{"formula": "(110)-oriented Sc8Y surface", "sg": "I4/mmm", "case": "6.9-Å-thick slab", "xc": "HSE06", "N(E) within ~0.2 eV of E_F [states/eV per atom]": 1.379}
{"formula": "PdPt2LaSi2", "sg": "P-3m1", "xc": "r2SCAN", "N(E) within ~0.2 eV of E_F [states/eV per atom]": 0.414}